First-principles data

Formula & Symmetry & Theory & Spin-Hall conductivity (SHC) at the r²SCAN level [ħ/e S/cm] \\
\hline
Sn$_{2}$CaSb$_{2}$ & #63 & r2SCAN, intrinsic part, bands filled at 300 K & 97 \\